Crystal  Symmetry  Case  Functional  Result
Bi3Cs3S3Te2Se  Cm  -  DFT-r2SCAN  V/N 34.8 Å3/atom
TaNi3  Pm-3n  -  DFT-r2SCAN  a 4.609 Å
IrSiTe  P21/c  (010) surface, 6.3 Å film  PET-OMat-S (machine-learned potential)  surface energy 1.21 J m-2
Pt2MnZr  I4/mmm  (100)-oriented surface, 8.0 Å thick film  DFT-r2SCAN  mean nearest-neighbour (NN) spacing 2.764 Å; film thickness t from the outermost nuclear positions 6.847 Å; shortest interatomic distance d_min 2.683 Å
CoNi3Ge4  Pm  neutral Ge vacancy (site 3 of 4), 32-atom cell  DFT-HSE06  D(E) averaged from about 0.4 eV below to about 0.4 eV above EF 0.269 states/eV per atom
AlIn2Sb3  P1  Ge-for-Al substitution, 1/6 substitution  MS-PBEl  D(E) averaged from about 0.4 eV below to about 0.4 eV above EF 0.390 states/eV per atom
Zn3Ti3N  Fd-3m  vanadium-for-Ti substitution, 1/12 substitution  WC  D(E) averaged from about 0.4 eV below to about 0.4 eV above EF 0.695 states/eV per atom
PdCoCaGe2  I-4m2  (100)-oriented surface, 4.1 Å thick film  PET-OMat-S (machine-learned potential)  surface energy 1.00 J m-2